Simulation summary

amorphous multicomponent oxide with In, Ga and Zn cations in a mole ratio of 2:1:1, Zn atom (bonded to 4 O; 3.32 Å from the defect) at interstitial H (charge -1; as H on metal; nearest metals Zn at 1.7 Å, In at 2.0 Å, Ga at 2.7 Å, In at 3.2 Å and In at 3.3 Å) / DFT (r2SCAN) (remark: not checked against measurements; a learned potential made the glass; usually not the lowest form at this charge; without the cell's charged background, about 0.2 eV higher per unit of positive charge; with the core hole its sign may differ) / initial-state Zn 1s binding-energy shift (relative to its element's mean in the defect-free film) 0.14 eV / initial-state Zn 1s binding-energy shift (relative to the same atom without the defect) -0.04 eV
amorphous InGaZnO4 (cooled at 3 K/ps), Zn atom (bonded to 4 O; 3.36 Å from the defect) at an O vacancy holding two H (charge +2; as one H on metal and a hydroxyl; the missing O was bonded to 2 In and 1 Zn; nearest metals In at 2.1 Å, Zn at 2.1 Å, In at 2.2 Å, Ga at 2.9 Å and Zn at 3.4 Å) / DFT (r2SCAN) (remark: not checked against measurements; a learned potential made the glass; without the cell's charged background, about 0.2 eV higher per unit of positive charge; with the core hole its sign may differ) / initial-state Zn 1s binding-energy shift (relative to its element's mean in the defect-free film) 0.50 eV / initial-state Zn 1s binding-energy shift (relative to the same atom without the defect) 0.14 eV